[PBE] CoNiSi4 in P4/mmm, -1.5% uniaxial strain along [001]: volume = 13.0 Å³/atom
[PW91] NbBi in I41md, -1.6% biaxial strain in the (001) plane: volume = 23.1 Å³/atom